DFT results

La3Pd2CuIn3 (P-62m) was studied in GGA-PBEsol, where its elastic constant C33 equals 108.1 GPa, its elastic constant C44 equals 46.80 GPa, its Poisson's ratio (Hill average) equals 0.339, its longitudinal speed of sound in a polycrystal equals 3.773 km/s, its transverse speed of sound in a polycrystal equals 1.864 km/s and its elastic Debye temperature equals 219.0 K.

A thin (11-20)-oriented layer of SrAgCu intermetallic (thickness of about 11 Å, with substitution of the outermost Ag by Cd) was studied in HSE, where its work function equals 3.34 eV.

Within optB88-vdW, a thin (001)-oriented layer of rhodium boride Rh2B (~8 Å thick) is found to have a work function of 5.36 eV.

The (11-20) face of zirconium niobium ruthenium carbide ZrNbRuC (P-6m2, hexagonal) (film 7.8 angstroms in thickness) was studied in HSE12s, where its density of states within about 0.2 eV of the Fermi level equals 0.348 states/eV per atom.